Calculated properties

We ran r²SCAN on the (110) surface of Fe4Ir (I4/m) (9.1 Å film) and found that its net magnetization is 2.51 μB/atom.

We ran HSE06 on the (110) surface plane of MnCo3B2 (Fmm2, #42) (film thickness 3.6 Å) and found that its net magnetization is 1.58 μB/atom.

We ran sX-LDA on Ba3IrO6 (C2/m, #12) and found that its net magnetization is 0.30 μB/atom.

When the (001) surface of La3FeC3 (Cmcm) (13.6 Å film) is calculated with PBEsol, the net magnetization is 0.05 μB/atom.

When ZrMnZn2Cu2 (Imm2) is calculated with LDA, the net magnetization is 0.46 μB/atom.

When the (010) surface plane of VNiSi (Pnma, #62) (film thickness 7.0 Å) is calculated with BEEF-vdW, the net magnetization is 0.25 μB/atom.

We ran BEEF-vdW on the (100) surface plane of TiCo5 (Cmmm, #65) (film thickness 3.5 Å) (remark: doubtful) and found that its net magnetization is 1.11 μB/atom.

When Ti2RuFe2IrZn2 (P-4m2, #115) is calculated with r²SCAN (remark: doubtful), the net magnetization is 0.39 μB/atom.

When the (100) surface plane of GdRu4Sn6 (I-42m, #121) (film thickness 10.2 Å) is calculated with HISS, the net magnetization is 0.86 μB/atom.

When the (100) surface plane of YFePdSi2 (I-4m2, #119) (film thickness 5.9 Å) is calculated with HISS (remark: doubtful), the net magnetization is 0.65 μB/atom.

When the (10-10) surface of Co3AuSn2 (P-3m1) (3.7 Å film) is calculated with r2SCAN+rVV10, the net magnetization is 0.98 μB/atom.

We ran PBEsol+SOC on the (110) surface of HoNiBi (F-43m) (4.5 Å film) and found that its net magnetization is 1.19 μB/atom.

We ran PBEsol+SOC on Mg4Ce2PtCu (Pm) and found that its net magnetization is 0.18 μB/atom.

We ran HSE06 on In3FeIr4O14 (R-3m, #166) (remark: doubtful) and found that its net magnetization is 0.05 μB/atom.

When FePt2 (P63/mmc, #194) is calculated with LDA, the net magnetization is 1.29 μB/atom.

We ran r²SCAN on the (100) surface of UIrSi3 (I4mm) (8.2 Å film) and found that its net magnetization is 0.52 μB/atom.

When GdP5 (P21/m, #11) is calculated with TASK, the net magnetization is 1.17 μB/atom.

We ran v2-sregTM on Hf2TiVTe8 (C2/m, #12) and found that its net magnetization is 0.12 μB/atom.

When the (001) surface plane of Fe2Ni5 (C2/c, #15) (film thickness 12.7 Å) is calculated with HSE06, the net magnetization is 1.51 μB/atom.

When a (110)-cut slab of CeAl (t ≈ 9 Å, outermost Ce atoms replaced with Y) is calculated with r²SCAN, the net magnetization is 0.49 μB/atom.

When HfMn2 (P63/mmc, #194) is calculated with r²SCAN (remark: doubtful), the net magnetization is 0.68 μB/atom.

When the (110) surface plane of TiNb2V (F-43m, #216) (film thickness 9.0 Å) is calculated with r²SCAN (remark: doubtful: the cells may be in different spin or electronic states, so their differences needn't come from the stated change), the net magnetization is 0.65 μB/atom.

We ran vdW-DF2 on a (110)-cut slab of LiCaCoH6 (t ≈ 9 Å, outermost H atoms replaced with Br) and found that its net magnetization is 0.05 μB/atom.

When a sheet of FeMoO4Cl (P4/nmm) (1 layer) is calculated with r2SCAN+rVV10 (remark: not the ground state), the net magnetization is 0.71 μB/atom.

When the (0001) surface of MnAu3 (P63/mmc) (9.4 Å film) is calculated with r²SCAN (remark: not the ground state), the net magnetization is 1.17 μB/atom.

We ran v2-sregTM on a (10-10)-cut slab of TaMoFe4 (t ≈ 8 Å, outermost Fe atoms replaced with Ru) and found that its net magnetization is 0.79 μB/atom.

We ran N12 on the (010) surface of Co3PdNi6 (P21/m) (7.0 Å film) and found that its net magnetization is 0.91 μB/atom.

When a (001) film of FeRh2Al8 (about 11 Å thick (on the ordered crystal's own axes), with Ga for the outermost Al) is calculated with HISS, the net magnetization is 0.11 μB/atom.

We ran PBEsol on a (100)-cut slab of TiMn2Ga3 (~8 Å thick ({110} of the parent tetragonal lattice), outermost Ga replaced by Sn) and found that its net magnetization is 0.84 μB/atom.

We ran WC on ErPd2Sn (Fm-3m, #225) and found that its net magnetization is 0.64 μB/atom.

When LiCr2IO6 (R3, #146) is calculated with sX-LDA, the net magnetization is 0.60 μB/atom.

When the (100) surface of YFe2Ge2 (I4/mmm) (5.9 Å film) is calculated with r²SCAN, the net magnetization is 0.87 μB/atom.